At the r2SCAN+rVV10 level, AgBHg$_2$Se$_4$ (space group No. 82) shows a net spin moment of 0.00 Bohr magnetons per atom.
According to r²SCAN, N$_4$Ti$_6$Zn (space group No. 63) has an E$_f$ of -1.53 eV per atom.
According to r²SCAN, Zr6Al4N3 (space group Cmcm) has an E$_f$ of -1.14 eV per atom.
According to r²SCAN, a (1 0 1)-oriented Al$_4$Fe$_9$Ti$_3$ surface (space group No. 123) has a γ$_{surf}$ of 2.01 J/m².
At the DD-r2SCANH with spin-orbit coupling level, Ge$_2$SiSn (space group No. 122) shows a calculated bandgap energy of 0.81 eV.
At the r²SCAN level, BaK$_2$O$_4$Ra$_2$ (space group No. 8) shows an atomic volume of 24.5 Å3/atom.
According to r²SCAN, AuCa$_2$Pd (space group No. 38) has a shear modulus G of 23 GPa and a Young's modulus E of 61 GPa.
According to r²SCAN, BiC$_2$Ta$_2$Ti$_2$ (space group No. 194) has a mass per unit volume of 11.06 g/cm³, a formation energy ΔE$_{cp}$ relative to the most competing phases of 77 meV/atom, an energy of cohesion of 6.72 eV per atom and a density of states at the Fermi energy of 0.52 per eV per atom.